Computed values

Compound  Symmetry  Functional  Calculated density [g/cm3]  Mean NN distance [angstrom]  Lattice parameter a [angstrom]  b [angstrom]  c [angstrom]  Average distance between Pt and its 12 nearest neighbours [angstrom]
RuPt3Cu2Al2  Fmmm, #69  r2SCAN meta-GGA  13.32  2.592  6.012  8.445  8.515  2.732